{"formula": "indium cluster (n = 6) on a bare TaC(100) substrate", "case": "lowest-energy non-flat-lying structure", "xc": "r2SCAN+rVV10", "closest In···In contact within the cluster [angstrom]": 2.98, "nearest-neighbor distance to a surface C atom [angstrom]": 2.38, "total Bader charge of the cluster [e]": 0.66, "net Hirshfeld spin moment of the cluster [μB]": 0.0, "E_adh (vs. isolated cluster at its as-adsorbed geometry, positive if bound) [eV]": 8.43}
{"formula": "indium cluster (n = 3) on a bare GaAs(110) substrate", "case": "lowest-energy flat-lying configuration", "xc": "r2SCAN+rVV10", "remark": "the flat form isn't level", "closest In···In contact within the cluster [angstrom]": 3.01, "nearest-neighbor distance to a surface Ga atom [angstrom]": 2.78, "total Bader charge of the cluster [e]": 0.98, "net Hirshfeld spin moment of the cluster [μB]": 0.5, "E_adh (vs. isolated cluster at its as-adsorbed geometry, positive if bound) [eV]": 4.03}